DFT results

HfNi4Si3 in Cmm2, orthorhombic was studied in OFR2, where its formation energy equals -0.39 eV per atom. Within rMS-RPBEl, Pt2MoW in P4/mmm, tetragonal is found to have a volume per atom of 15.1 Å³ per atom. PtCo3 in Pm-3m (-0.8% biaxial strain in the (110) plane) was studied in MEAM (force field), where its volume per atom equals 12.5 Å³ per atom. Within DFT-LDA, PbSi5Ge6 in P3m1, trigonal (at 0.5 GPa) is found to have a DOS within ~0.4 eV of EF of 0.167 states/eV per atom. CrNb5 in Cmmm, orthorhombic (+2% biaxial strain in the (001) plane) was studied in r2SCAN meta-GGA, where its lattice constant a equals 4.800 Å, its unit-cell edge length b equals 13.59 Å, its c-axis lattice parameter equals 3.169 Å, its crystallographic density Dx equals 8.297 g/cm3, its ⟨dNN⟩ equals 2.695 Å and its d_min(Nb–first shell) equals 2.637 Å. Ga2Ni4La3 in C2/m, monoclinic was studied in HSE06 hybrid DFT, where its DOS within ~0.2 eV of EF equals 0.521 states/eV per atom. Within PBEsol+SOC, Mn5Fe4Pd in P4/mmm is found to have a DOS within ~0.2 eV of EF of 1.096 states/eV per atom, a largest local magnetic moment (spin contribution) of 3.066 Bohr magnetons and a maximum absolute local orbital moment of 0.036 Bohr magnetons. Within r²SCAN+rVV10, MoWTi2Se8 in Cm, monoclinic is found to have a DOS within ~0.4 eV of EF of 0.521 states/eV per atom.